{"compound": "Mn2N", "space_group": "P-31m", "system": "spins parallel", "method": "HSE06", "maximum local spin moment [μB]": 2.669, "lab value": "Mn2N (orthorhombic, Pbcn): ordered moment 1.6 μB (for Mn, 120 K)"}
{"compound": "orthorhombic FeRuGa", "space_group": "Amm2", "method": "optPBE-vdW", "electronic DOS in a window of about ±0.4 eV centered on the Fermi energy [states/eV per atom]": 0.922, "spin polarisation of the electronic states near the Fermi level [%]": 7.55, "maximum local spin moment [μB]": 2.218}
{"compound": "tetragonal Sc2OsAu", "space_group": "P4/mmm", "method": "PBEsol", "electronic DOS in a window of about ±0.2 eV centered on the Fermi energy [states/eV per atom]": 0.461, "mean Fermi velocity ⟨v_F⟩ [10⁵ m/s]": 5.848, "G_Hill [GPa]": 56.52, "Young's modulus (Voigt–Reuss–Hill average) [GPa]": 149.4, "elastic modulus C11 [GPa]": 236.4, "elastic modulus C12 [GPa]": 93.78}
{"compound": "trigonal Sn2SiSSe5", "space_group": "P3m1", "system": "cell parameters taken from Sn2GeSSe5", "method": "r²SCAN+rVV10", "G_Hill [GPa]": 19.42, "Young's modulus (Voigt–Reuss–Hill average) [GPa]": 48.29, "elastic modulus C11 [GPa]": 108.1, "elastic modulus C12 [GPa]": 35.65, "elastic modulus C13 [GPa]": 10.57}
{"compound": "Ta2TiO6", "space_group": "C2/m", "system": "C2/m order with 33% unlike pairs", "method": "PBEsol", "net magnetic moment μ [Bohr magnetons per atom]": 0.04}
{"compound": "tetragonal Ta2Cr3", "space_group": "I4/mmm", "method": "SevenNet-0 (machine-learned potential)", "K_0 [GPa]": 228}
{"compound": "tetragonal Cs2PbF2Br4", "space_group": "I4/mmm", "system": "cell parameters taken from Cs2PbF2Cl4", "method": "HSE06", "remark": "doubtful", "direction-averaged hole mass m_h (harmonic mean) [m0]": 0.889}
{"compound": "cubic KFeO3", "space_group": "Pm-3m", "method": "PET-OMat-S (machine-learned potential)", "K_0 [GPa]": 89}